Calculated properties

- HfPdZn4 in P4/mmm: PET-OMAD-S (machine-learned potential) (remark: without LO-TO splitting) highest zone-center phonon frequency 193 cm-1
- Ca2Cl2NiO10Te4 in P-1, antimony replacing tellurium (4-fold site), substitution level 1/8: HSE06 calculated widest gap near the Fermi level 1.829 eV, calculated gap between filled and empty levels 1.829 eV, net spin moment of the cell 3 μB, largest spin moment on one atom 1.715 μB
- Co2HfSi2 in I4/mmm, iridium replacing hafnium, substitution level 1/5: HSE12 density of states within about 0.4 eV of the Fermi level 0.276 states/eV per atom
- InSbSe in Cm: r²SCAN+rVV10 (remark: doubtful: it includes the strain energy of another functional's geometry) formation energy -0.40 eV/atom
- AlCuNb(110) in I4mm, 8.1 Å thin film: HSE06 density of states within about 0.2 eV of the Fermi level 0.383 states/eV per atom
- HfPdNiAl in P63mc, neutral Ni vacancy, 32-atom cell: r2SCAN mean outward shift of the defect site's first shell of neighbours 0.011 Å, largest shift of a host atom 0.069 Å
- Hf5Te8 in C2/m, neutral interstitial boron atom, supercell size: 26 atoms, chemical potential limit: Hf-rich: PBEsol formation energy 1.84 eV
- Se6SnSr5(010) in C2/m, 13.1 Å thin film: PBEsol ionization energy 3.58 eV
- FeSi-type AlPt, gold replacing platinum, substitution level 1/32: vdW-DF-cx density of states within about 0.4 eV of the Fermi level 0.164 states/eV per atom
- B2Fe2La3N3(100) in I4/mmm, 7.3 Å thin film: PBEsol net magnetic moment 0.33 μB/atom
- Sc4In3N7 in R3: PBEsol calculated widest gap near the Fermi level 1.789 eV, calculated gap between filled and empty levels 1.789 eV
- As4In5Sb in Imm2: HISS+SOC calculated band gap 0.27 eV